Calculated properties

Formula & Symmetry & Theory & Energy of formation [eV per atom] \\
\hline
TaLaMg$_2$O$_6$ & R$\bar{3}$ & DFT (r2SCAN) & -3.2 \\